DFT results

When MgCd2Se3 (Cc) is calculated with r2SCAN+rVV10, the calculated density is 4.88 g/cm^3, the decomposition energy ΔE_d (compound minus competing phases) is 9 meV atom⁻¹ and the cohesive energy (E_coh) is 3.06 eV atom⁻¹.